{"formula": "Ag2Sc3Si4", "sg": "C2/m", "xc": "DFT-r2SCAN", "avg. NN distance at the Ag site (3 neighbors) [Å]": 2.470}